Computed values

r2SCAN run on monoclinic KTi2SbO6 (C2/c) finished: K 3p orbital occupancy per atom = 6.0, DOS-weighted average of E − E_VBM over occupied K 3p states = -11.64 eV, Ti 3d orbital occupancy per atom = 2.1, DOS-weighted average of E − E_VBM over occupied Ti 3d states = -3.17 eV, Sb 5s orbital occupancy per atom = 1.5, DOS-weighted average of E − E_VBM over occupied Sb 5s states = -5.54 eV
r2SCAN run on monoclinic cuprous tetrafluoroborate (P2_1/c) finished: Cu 3d orbital occupancy per atom = 9.8, DOS-weighted average of E − E_VBM over occupied Cu 3d states = -0.84 eV, B 2p orbital occupancy per atom = 0.8, DOS-weighted average of E − E_VBM over occupied B 2p states = -9.00 eV, F 2p orbital occupancy per atom = 5.5, DOS-weighted average of E − E_VBM over occupied F 2p states = -6.77 eV
r²SCAN+rVV10 run on orthorhombic PdGeTe4 (Cmc2_1) finished: Pd 4d orbital occupancy per atom = 9.1, EF-referenced center of mass of the occupied Pd 4d partial DOS = -4.10 eV, Ge 4s orbital occupancy per atom = 1.6, EF-referenced center of mass of the occupied Ge 4s partial DOS = -9.00 eV, Ge 4p orbital occupancy per atom = 2.4, Te 5s orbital occupancy per atom = 1.9
r2SCAN run on tetragonal ZrNiAu (I4mm) finished: Zr 4d orbital occupancy per atom = 3.2, EF-referenced center of mass of the occupied Zr 4d partial DOS = -2.76 eV, Ni 3d orbital occupancy per atom = 8.9, EF-referenced center of mass of the occupied Ni 3d partial DOS = -1.71 eV, Au 5d orbital occupancy per atom = 9.5, EF-referenced center of mass of the occupied Au 5d partial DOS = -5.45 eV
r²SCAN+rVV10 run on tetragonal La2CoGaBi (P4/mmm) finished: Ga 4s orbital occupancy per atom = 1.3, EF-referenced center of mass of the occupied Ga 4s partial DOS = -6.48 eV, Ga 4p orbital occupancy per atom = 1.9, EF-referenced center of mass of the occupied Ga 4p partial DOS = -2.43 eV, Bi 6s orbital occupancy per atom = 1.6, EF-referenced center of mass of the occupied Bi 6s partial DOS = -10.72 eV
r2SCAN run on tetragonal LaIr2Zn9 (I4_1/amd) finished: La 5d orbital occupancy per atom = 2.9, EF-referenced center of mass of the occupied La 5d partial DOS = -2.49 eV, La 4f orbital occupancy per atom = 0.2, EF-referenced center of mass of the occupied La 4f partial DOS = -1.54 eV, Ir 5d orbital occupancy per atom = 8.6, EF-referenced center of mass of the occupied Ir 5d partial DOS = -2.57 eV
r2SCAN run on monoclinic Ba2MgF6 (P2_1/c) finished: Ba 5p orbital occupancy per atom = 5.9, DOS-weighted average of E − E_VBM over occupied Ba 5p states = -8.32 eV, F 2p orbital occupancy per atom = 5.8, DOS-weighted average of E − E_VBM over occupied F 2p states = -0.90 eV
r2SCAN run on PbZn4SiTeO10 (Pnma) finished: O 2p orbital occupancy per atom = 5.2, DOS-weighted average of E − E_VBM over occupied O 2p states = -2.83 eV